{"compound": "Zr5Ge3", "space_group": "No. 193", "method": "DFT (r2SCAN)", "mass density [g/cc]": 7.05, "ΔE vs. competing phases [meV per atom]": -13, "atomisation energy per atom [eV atom⁻¹]": 5.89, "electronic density of states at the Fermi level N(EF) [per eV per atom]": 0.42, "experiment": "density 7.29 g/cm³ (Mn5Si3 type, x-ray density)"}
{"compound": "C(110) [Fd-3m] contacted by PtCoO2(01-12) [R-3m]", "method": "r2SCAN+rVV10 with HSE06 band edges", "remark": "this method failed a lab check: a barrier's change between two metals on one substrate", "n-type Schottky barrier height [eV]": 3.73, "p-type Schottky barrier height [eV]": 1.57}
{"compound": "MgI2 on WSeS", "method": "r2SCAN+rVV10 with HSE06 band edges", "ΔEc (top layer relative to the bottom layer) [eV]": 1.48}
{"compound": "Cu2ZnSnS4(100) [I-4] with a TiO2(112) [I41/amd] overlayer", "method": "r2SCAN+rVV10 with HSE06 band edges", "ΔEv (film relative to the substrate) [eV]": -2.67, "ΔEc (film relative to the substrate) [eV]": -0.407, "experiment": "the interface of TiO2 with Cu2ZnSnS4: valence band offset 2.1 eV (Cu2ZnSnS4's edge is the higher, film, UPS and XPS)"}
{"compound": "Pnma SrH2(001) on P63/mmc MoSe2(0001)", "method": "r2SCAN+rVV10", "work of separation [J m⁻²]": 0.345, "shortest nearest-neighbor distance across the interface [Å]": 2.97, "interfacial dipole energy [eV]": -0.225}
{"compound": "Cu2ZnSnS4(100) [I-4] contacted by LaRu2(100) [Fd-3m]", "method": "r2SCAN+rVV10 with HSE06 band edges", "remark": "this method failed a lab check: a barrier's change between two metals on one substrate", "n-type Schottky barrier height [eV]": 0.331, "p-type Schottky barrier height [eV]": 0.998}
{"compound": "NbSn2", "space_group": "No. 70", "method": "DFT (r2SCAN)", "bulk modulus K [GPa]": 104}
{"compound": "La3YO6", "space_group": "No. 148", "method": "DFT (r2SCAN)", "total magnetic moment per atom [Bohr magnetons per atom]": 0.00}